{"compound": "Mg3MnCr8O16", "space_group": "Cm", "method": "r²SCAN", "net moment [μB per atom]": 0.18}
{"compound": "Mn2SnS4", "space_group": "Cmmm", "method": "GGA-PBEsol", "net moment [μB per atom]": 0.00}
{"compound": "Ba2HfTe4", "space_group": "I4/mmm", "method": "PET-OMAD-S (machine-learned potential)", "volume [Å³ per atom]": 37.2}
{"compound": "Ni2GeSi", "space_group": "Pmc21", "system": "-3% biaxial strain in the (001) plane", "method": "LDA", "volume [Å³ per atom]": 11.9}